| Formula | Symmetry | Functional | Bulk modulus B_0 [GPa] |
|---|---|---|---|
| TiCoAs | Pnma, no. 62 | DFT (r2SCAN) | 194 |
| Ba2NiF6 | I4/mmm | r2SCAN+U | 69 |
| PdTiS₂ | R3̄m, no. 166 | DFT (r2SCAN) | 91 |
| Y₂NiAu₃Al₄ | P4̄m2, no. 115 | DFT (r2SCAN) | 114 |
| CaZrTeO6 | P312 | DFT (r2SCAN) | 103 |
| CeSi₂ (cerium disilicide) | I4₁/amd, no. 141 | DFT (r2SCAN) | 80 |
| LaMgNi₂As₂ | P3̄m1, no. 164 | DFT (r2SCAN) | 109 |
| Hf₄CoNi | I422, no. 97 | DFT (r2SCAN) | 129 |